Computed values

1. Ge3Si5 (Cm): GFN1-xTB (tight binding) (remark: doubtful: the gap is so narrow that the bands may be inverted) mh* (harmonic average over directions) 0.221 m_0